gas-phase ion-pair formation e⁻ + VEtCl3 → VEtCl2⁺ + Cl⁻ + e⁻ / CCSD(T)//ωB97X-D3(BJ) (remark: not checked against measurements; some of this molecule's thresholds have a large triples correction) / thermochemical threshold energy at 0 K 7.97 eV
gas-phase ion-pair formation e⁻ + AlCl2(OSiMe3) → AlCl2⁻ + OSiMe3⁺ (rearranged) + e⁻ / CCSD(T)//ωB97X-D3(BJ) (remark: not checked against measurements) / thermochemical threshold energy at 0 K 9.49 eV
dissociative electron attachment to gas-phase HfF4(OH2) producing HfF4⁻ and H2O / CCSD(T)//ωB97X-D3(BJ) (remark: not checked against measurements) / thermochemical threshold energy at 0 K 0.33 eV
the gas-phase ion-pair formation e⁻ + TeMe(NiPr2) → Te(NiPr2)⁺ + CH3⁻ + e⁻ / ωB97M-V//ωB97X-D3(BJ) (remark: not checked against measurements; a ground state's spin is unsure; spin-contaminated) / thermochemical threshold energy at 0 K 9.17 eV
gas-phase dissociative ionization e⁻ + TePhCl → TeCl + Ph⁺ + 2 e⁻ / B2GP-PLYP-D3(BJ)//ωB97X-D3(BJ) (remark: not checked against measurements) / thermochemical threshold energy at 0 K 10.94 eV
gas-phase dissociative ionization e⁻ + AsMe2(NiPr2) → AsMe2⁺ + NiPr2 + 2 e⁻ / B2GP-PLYP-D3(BJ)//ωB97X-D3(BJ) (remark: not checked against measurements) / thermochemical threshold energy at 0 K 10.21 eV
gas-phase dissociative electron attachment e⁻ + GeMe3(NCO) → GeMe3 + NCO⁻ / CCSD(T)//ωB97X-D3(BJ) (remark: not checked against measurements) / thermochemical threshold energy at 0 K 1.04 eV
the gas-phase dissociative electron attachment e⁻ + Ti(OtBu)4 → Ti(OtBu)3 + OtBu⁻ / ωB97M-V//ωB97X-D3(BJ) (remark: not checked against measurements) / thermochemical threshold energy at 0 K 2.34 eV
the gas-phase dissociative electron attachment e⁻ + Ti(NHtBu)(OMe)3 → Ti(OMe)3⁻ + NHtBu / B2GP-PLYP-D3(BJ)//ωB97X-D3(BJ) (remark: not checked against measurements) / thermochemical threshold energy at 0 K 3.46 eV
the gas-phase dissociative ionization e⁻ + AsCl2(SMe) → AsCl2 + SMe⁺ (rearranged) + 2 e⁻ / B2GP-PLYP-D3(BJ)//ωB97X-D3(BJ) (remark: not checked against measurements) / thermochemical threshold energy at 0 K 10.39 eV
e + CoI(CO)3 → I + Co(CO)3+ + 2e (dissociative ionization, gas phase) / CCSD(T)//ωB97X-D3(BJ) (remark: not checked against measurements; some of this molecule's thresholds have a large triples correction; a ground state's spin is unsure) / thermochemical threshold energy at 0 K 9.68 eV
gas-phase ion-pair formation e⁻ + VHEt3 → VEt3⁺ (rearranged) + H⁻ + e⁻ / PBE0-D3(BJ)//ωB97X-D3(BJ) (remark: not checked against measurements) / thermochemical threshold energy at 0 K 7.70 eV
gas-phase ion-pair formation e⁻ + W(CO)4(NMe3) → W(CO)3(NMe3)⁻ + CO⁺ + e⁻ / r2SCAN-D4//ωB97X-D3(BJ) (remark: not checked against measurements) / thermochemical threshold energy at 0 K 14.84 eV
the gas-phase dissociative ionization e⁻ + SeMePh → SeMe + Ph⁺ + 2 e⁻ / ωB97M-V//ωB97X-D3(BJ) (remark: not checked against measurements) / thermochemical threshold energy at 0 K 11.19 eV
the gas-phase dissociative electron attachment e⁻ + YCl2(NiPr2) → YCl(NiPr2) + Cl⁻ / B2GP-PLYP-D3(BJ)//ωB97X-D3(BJ) (remark: not checked against measurements) / thermochemical threshold energy at 0 K 1.98 eV
gas-phase reaction e + CrOF4 → CrF4 + O⁺ + 2e / CCSD(T)//ωB97X-D3(BJ) (remark: not checked against measurements; some of this molecule's thresholds have a large triples correction) / thermochemical threshold energy at 0 K 15.69 eV
gas-phase dissociative ionization e⁻ + CoCp(chd) → Co(chd) + Cp⁺ + 2 e⁻, chd: 1,3-cyclohexadiene / r2SCAN-D4//ωB97X-D3(BJ) (remark: not checked against measurements; the double hybrid and the other functionals disagree; a ground state's spin is unsure) / thermochemical threshold energy at 0 K 12.72 eV
gas-phase dissociative ionization e⁻ + LaCl3(NHMe2) → LaCl2(NHMe2) + Cl⁺ + 2 e⁻ / CCSD(T)//ωB97X-D3(BJ) (remark: not checked against measurements) / thermochemical threshold energy at 0 K 18.53 eV
gas-phase dissociative ionization e⁻ + MoO2Cl(NMe2) → MoO2Cl + NMe2⁺ (rearranged) + 2 e⁻ / B2GP-PLYP-D3(BJ)//ωB97X-D3(BJ) (remark: not checked against measurements) / thermochemical threshold energy at 0 K 9.62 eV
gas-phase dissociative electron attachment e⁻ + Zr(NMe2)3(SMe) → Zr(NMe2)2(SMe) + NMe2⁻ / ωB97M-V//ωB97X-D3(BJ) (remark: not checked against measurements) / thermochemical threshold energy at 0 K 3.39 eV
gas-phase dissociative electron attachment e⁻ + TeMe(OtBu) → Te(OtBu)⁻ + CH3 / r2SCAN-D4//ωB97X-D3(BJ) (remark: not checked against measurements) / thermochemical threshold energy at 0 K 0.27 eV
the gas-phase dissociative electron attachment e⁻ + Hf(vinyl)(NMe2)3 → Hf(NMe2)3 + C2H3⁻ / PBE0-D3(BJ)//ωB97X-D3(BJ) (remark: not checked against measurements) / thermochemical threshold energy at 0 K 3.24 eV
gas-phase ion-pair formation e⁻ + SbMe2Ph → SbMe2⁺ + Ph⁻ + e⁻ / r2SCAN-D4//ωB97X-D3(BJ) (remark: not checked against measurements) / thermochemical threshold energy at 0 K 9.45 eV
gas-phase dissociative ionization e⁻ + SnCl2(SMe2) → SnCl2⁺ + Me2S + 2 e⁻ / CCSD(T)//ωB97X-D3(BJ) (remark: not checked against measurements) / thermochemical threshold energy at 0 K 10.84 eV